{"formula": "a-CH (density 1.605 g/cm³)", "xc": "r²SCAN+rVV10", "remark": "a learned potential made the glass; this method failed its lab check; its conductivities tend to be low", "thermal conductivity (Allen-Feldman, 600 K) [W/(m K)]": 1.03}
{"formula": "amorphous aluminum hafnium silicon oxide (Hf/(Al+Hf+Si) = 0.15, Si/(Al+Hf+Si) = 0.09)", "xc": "r²SCAN+rVV10", "remark": "a learned potential made the glass; this method failed its lab check; its conductivities tend to be low", "thermal conductivity (Allen-Feldman, 600 K) [W/(m K)]": 1.42}
{"formula": "a-PbO-SiO2 (49.3 mol% PbO, balance SiO2)", "xc": "r²SCAN+rVV10", "remark": "a learned potential made the glass; this method failed its lab check; its conductivities tend to be low", "thermal conductivity (Allen-Feldman, 600 K) [W/(m K)]": 0.496}
{"formula": "a-Si-Mg-Zr-Y-O-N (cation ratio Si:Mg:Zr:Y = 59:28:8:5, N/(N+O) = 0.15)", "xc": "r²SCAN+rVV10", "remark": "a learned potential made the glass; this method failed its lab check; its conductivities tend to be low", "thermal conductivity (Allen-Feldman, 600 K) [W/(m K)]": 1.16}
{"formula": "amorphous Hf62Zr38 oxynitride with 47% N", "xc": "r²SCAN+rVV10", "remark": "a learned potential made the glass; this method failed its lab check; its conductivities tend to be low", "thermal conductivity (Allen-Feldman, 100 K) [W/(m K)]": 0.412, "thermal conductivity (Allen-Feldman, 150 K) [W/(m K)]": 0.568, "thermal conductivity (Allen-Feldman, 200 K) [W/(m K)]": 0.688, "thermal conductivity (Allen-Feldman, 250 K) [W/(m K)]": 0.776, "thermal conductivity (Allen-Feldman, 400 K) [W/(m K)]": 0.919, "thermal conductivity (Allen-Feldman, 500 K) [W/(m K)]": 0.963}
{"formula": "a-SnGeGaOx (Sn:Ge:Ga = 71:15:14)", "xc": "r²SCAN+rVV10", "remark": "a learned potential made the glass; this method failed its lab check; its conductivities tend to be low", "thermal conductivity (Allen-Feldman, 600 K) [W/(m K)]": 0.873}
{"formula": "a-La-Al-Hf-O-N (cation ratio La:Al:Hf = 50:40:10, N/(N+O) = 0.31)", "xc": "r²SCAN+rVV10", "remark": "a learned potential made the glass; this method failed its lab check; its conductivities tend to be low", "thermal conductivity (Allen-Feldman, 600 K) [W/(m K)]": 0.855}
{"formula": "a-Al-Si-O-N (cation ratio Al:Si = 50:50, N/(N+O) = 0.1)", "xc": "r²SCAN+rVV10", "remark": "a learned potential made the glass; this method failed its lab check; its conductivities tend to be low", "thermal conductivity (Allen-Feldman, 600 K) [W/(m K)]": 1.37}
{"formula": "amorphous As28In12Se60", "xc": "r²SCAN+rVV10", "remark": "a learned potential made the glass; this method failed its lab check; its conductivities tend to be low", "thermal conductivity (Allen-Feldman, 100 K) [W/(m K)]": 0.147, "thermal conductivity (Allen-Feldman, 150 K) [W/(m K)]": 0.157, "thermal conductivity (Allen-Feldman, 200 K) [W/(m K)]": 0.162, "thermal conductivity (Allen-Feldman, 250 K) [W/(m K)]": 0.164, "thermal conductivity (Allen-Feldman, 400 K) [W/(m K)]": 0.166, "thermal conductivity (Allen-Feldman, 500 K) [W/(m K)]": 0.167}
{"formula": "a-GeTeS (atomic ratio Ge:Te:S = 30:50:20)", "xc": "r²SCAN+rVV10", "remark": "a learned potential made the glass; this method failed its lab check; its conductivities tend to be low", "thermal conductivity (Allen-Feldman, 100 K) [W/(m K)]": 0.117, "thermal conductivity (Allen-Feldman, 150 K) [W/(m K)]": 0.123, "thermal conductivity (Allen-Feldman, 200 K) [W/(m K)]": 0.125, "thermal conductivity (Allen-Feldman, 250 K) [W/(m K)]": 0.126, "thermal conductivity (Allen-Feldman, 400 K) [W/(m K)]": 0.128, "thermal conductivity (Allen-Feldman, 500 K) [W/(m K)]": 0.128}
{"formula": "a-SiKPOx (Si:K:P = 55:30:15)", "xc": "r²SCAN+rVV10", "remark": "a learned potential made the glass; this method failed its lab check; its conductivities tend to be low", "thermal conductivity (Allen-Feldman, 100 K) [W/(m K)]": 0.339, "thermal conductivity (Allen-Feldman, 150 K) [W/(m K)]": 0.433, "thermal conductivity (Allen-Feldman, 200 K) [W/(m K)]": 0.497, "thermal conductivity (Allen-Feldman, 250 K) [W/(m K)]": 0.544, "thermal conductivity (Allen-Feldman, 400 K) [W/(m K)]": 0.633, "thermal conductivity (Allen-Feldman, 500 K) [W/(m K)]": 0.667}
{"formula": "a-In-Ga-Zn-O (cation ratio In:Ga:Zn = 61:32:7)", "xc": "r²SCAN+rVV10", "remark": "a learned potential made the glass; this method failed its lab check; its conductivities tend to be low", "thermal conductivity (Allen-Feldman, 100 K) [W/(m K)]": 0.442, "thermal conductivity (Allen-Feldman, 150 K) [W/(m K)]": 0.578, "thermal conductivity (Allen-Feldman, 200 K) [W/(m K)]": 0.671, "thermal conductivity (Allen-Feldman, 250 K) [W/(m K)]": 0.733, "thermal conductivity (Allen-Feldman, 400 K) [W/(m K)]": 0.829, "thermal conductivity (Allen-Feldman, 500 K) [W/(m K)]": 0.857}
{"formula": "a-C:H (36 at.% H, density 2.627 g/cm³)", "xc": "r²SCAN+rVV10", "remark": "a learned potential made the glass; the glass is under strong stress; this method failed its lab check; its conductivities tend to be low", "thermal conductivity (Allen-Feldman, 600 K) [W/(m K)]": 2.56}
{"formula": "amorphous silicon lithium oxide (Li/(Si+Li) = 0.1)", "xc": "r²SCAN+rVV10", "remark": "a learned potential made the glass; this method failed its lab check; its conductivities tend to be low", "thermal conductivity (Allen-Feldman, 600 K) [W/(m K)]": 1.20}
{"formula": "amorphous In49Zn26Sn25 oxide", "xc": "r²SCAN+rVV10", "remark": "a learned potential made the glass; this method failed its lab check; its conductivities tend to be low", "thermal conductivity (Allen-Feldman, 100 K) [W/(m K)]": 0.439, "thermal conductivity (Allen-Feldman, 150 K) [W/(m K)]": 0.573, "thermal conductivity (Allen-Feldman, 200 K) [W/(m K)]": 0.667, "thermal conductivity (Allen-Feldman, 250 K) [W/(m K)]": 0.731, "thermal conductivity (Allen-Feldman, 400 K) [W/(m K)]": 0.828, "thermal conductivity (Allen-Feldman, 500 K) [W/(m K)]": 0.857}
{"formula": "a-Al-O-N (N/(N+O) = 0.5)", "xc": "r²SCAN+rVV10", "remark": "a learned potential made the glass; this method failed its lab check; its conductivities tend to be low", "thermal conductivity (Allen-Feldman, 600 K) [W/(m K)]": 1.98}
{"formula": "a-Ge–Se–S (5 at.% Ge, 24 at.% Se and 71 at.% S)", "xc": "r²SCAN+rVV10", "remark": "a learned potential made the glass; this method failed its lab check; its conductivities tend to be low", "thermal conductivity (Allen-Feldman, 100 K) [W/(m K)]": 0.122, "thermal conductivity (Allen-Feldman, 150 K) [W/(m K)]": 0.129, "thermal conductivity (Allen-Feldman, 200 K) [W/(m K)]": 0.132, "thermal conductivity (Allen-Feldman, 250 K) [W/(m K)]": 0.134, "thermal conductivity (Allen-Feldman, 400 K) [W/(m K)]": 0.136, "thermal conductivity (Allen-Feldman, 500 K) [W/(m K)]": 0.137}
{"formula": "a-Ge–As–Te–Se (25 at.% Ge, 14 at.% As, 33 at.% Te and 28 at.% Se)", "xc": "r²SCAN+rVV10", "remark": "a learned potential made the glass; this method failed its lab check; its conductivities tend to be low", "thermal conductivity (Allen-Feldman, 100 K) [W/(m K)]": 0.122, "thermal conductivity (Allen-Feldman, 150 K) [W/(m K)]": 0.128, "thermal conductivity (Allen-Feldman, 200 K) [W/(m K)]": 0.130, "thermal conductivity (Allen-Feldman, 250 K) [W/(m K)]": 0.132, "thermal conductivity (Allen-Feldman, 400 K) [W/(m K)]": 0.133, "thermal conductivity (Allen-Feldman, 500 K) [W/(m K)]": 0.133}
{"formula": "amorphous zirconium silicon oxide (Zr0.61Si0.39O2)", "xc": "r²SCAN+rVV10", "remark": "a learned potential made the glass; this method failed its lab check; its conductivities tend to be low", "thermal conductivity (Allen-Feldman, 600 K) [W/(m K)]": 1.00}
{"formula": "amorphous Ta77Si23 oxide", "xc": "r²SCAN+rVV10", "remark": "a learned potential made the glass; this method failed its lab check; its conductivities tend to be low", "thermal conductivity (Allen-Feldman, 600 K) [W/(m K)]": 0.754}
{"formula": "amorphous As35Ge13Se52", "xc": "r²SCAN+rVV10", "remark": "a learned potential made the glass; this method failed its lab check; its conductivities tend to be low", "thermal conductivity (Allen-Feldman, 600 K) [W/(m K)]": 0.143}
{"formula": "a-TiTaGeNbOx (Ti:Ta:Ge:Nb = 48:25:20:7)", "xc": "r²SCAN+rVV10", "remark": "a learned potential made the glass; this method failed its lab check; its conductivities tend to be low", "thermal conductivity (Allen-Feldman, 100 K) [W/(m K)]": 0.402, "thermal conductivity (Allen-Feldman, 150 K) [W/(m K)]": 0.562, "thermal conductivity (Allen-Feldman, 200 K) [W/(m K)]": 0.680, "thermal conductivity (Allen-Feldman, 250 K) [W/(m K)]": 0.767, "thermal conductivity (Allen-Feldman, 400 K) [W/(m K)]": 0.916, "thermal conductivity (Allen-Feldman, 500 K) [W/(m K)]": 0.966}
{"formula": "a-P–Se (12 at.% P and 88 at.% Se)", "xc": "r²SCAN+rVV10", "remark": "a learned potential made the glass; this method failed its lab check; its conductivities tend to be low", "thermal conductivity (Allen-Feldman, 600 K) [W/(m K)]": 0.128}
{"formula": "a-As–Se (35 at.% As and 65 at.% Se)", "xc": "r²SCAN+rVV10", "remark": "a learned potential made the glass; this method failed its lab check; its conductivities tend to be low", "thermal conductivity (Allen-Feldman, 600 K) [W/(m K)]": 0.158}